First-principles data

ZrTi3Si8 (C222)
functional: DFT (LDA)
density of states within about 0.4 eV of the Fermi level: 0.337 states/eV per atom

CsHg2 (Fd-3m), substitutional Sn on the Hg site (SnHg), dopant: Sn, 6.25%
functional: DFT-PBE
remark: doubtful
density of states within about 0.4 eV of the Fermi level: 0.658 states/eV per atom